DFT results

An In atom (bonded to 5 O at 2.06 to 2.26 Å) (the higher in coupling of 2 such) in a-InGaZnO4 cooled at a rate of 3 × 10¹² K/s (pristine, quenched model 1) was studied in LAK on r2SCAN geometries (remark: such values missed their lab check, which had only other elements; a learned potential made the glass), where its nuclear quadrupole interaction constant C_Q(¹¹⁵In) equals 336 MHz.